DFT results

According to r2SCAN, V6CoPd (space group P4/mmm) has a ρ of 7.43 g/cm^3, a formation energy ΔEcp relative to the most competing phases of 113 meV/atom, a crystal binding energy relative to isolated atoms of 4.66 eV/atom and a density of states at the Fermi energy of 0.95 per eV per atom.